Simulation summary

Mo₂GeSi₃ (P4/nmm) | r²SCAN | phonon contribution to the basal-plane electrical resistivity at room temperature: 20.53 uOhm cm | e-ph resistivity at room temperature (I ∥ c): 14.19 uOhm cm | total EPC strength λ: 0.088 | electron mean free path at room temperature: 35.55 nm
Li₄AuNI₂ (Immm) | r2SCAN+D3(BJ) (remark: doubtful: it includes the strain energy of another functional's geometry) | ΔE_f: -0.9 eV per atom
ZrCu3S4 (P-43m) | optB88-vdW | ΔE_f: -0.7 eV per atom
NaTlSe2S (Cm) | LDA | volume per atom: 25 A^3/atom